Calculated properties

formula	theory	remark	energy of the segregated solute minus that at its most stable site in bulk Nb [eV]
in-plane H diffusion in the Σ5 (210)/[001] symmetric tilt GB of BCC Nb	DFT (r2SCAN)	this method missed its lab check	-0.03